Computed values

Crystal, Space group, Case, Method, Remark, Result
LaPd6Te2, I4mm, "(100) face, 8.2 Å slab", DFT (PBEsol), -, N(E) within ~0.2 eV of EF 0.562 states/eV per atom
CaSn2, -, "(10-10) film, about 12 Å thick, with Ge for the outermost Sn", DFT (PBEsol), -, N(E) within ~0.2 eV of EF 0.577 states/eV per atom
Fe3Al, I4/mmm, -, HISS, "doubtful: the run may have ended in a false, metastable or unconverged electronic or spin state", N(E) within ~0.2 eV of EF 0.294 states/eV per atom; spin polarization ratio near the Fermi energy -24.02 %
V5W4Ru, P4/mmm, -, DFT (PBEsol), -, N(E) within ~0.2 eV of EF 0.575 states/eV per atom; VRH shear modulus G 94.22 GPa; Hill-averaged Young's modulus 253.1 GPa; elastic stiffness constant C11 441.7 GPa; elastic stiffness constant C12 184.2 GPa; elastic stiffness constant C13 178.8 GPa
CaLa2Cu3, P4/mmm, "(110) face, 10.0 Å slab", DFT (PBEsol), -, N(E) within ~0.2 eV of EF 0.902 states/eV per atom
CaZrP, P4/nmm, "(100) face, 18.5 Å slab", HSE06 hybrid DFT, -, N(E) within ~0.2 eV of EF 0.367 states/eV per atom
Ni6Ge2Si, P-62m, -, HSE06 hybrid DFT, -, N(E) within ~0.2 eV of EF 0.235 states/eV per atom
Mg4AgIn5, P4/mmm, -, r2SCAN meta-GGA, -, N(E) within ~0.2 eV of EF 0.319 states/eV per atom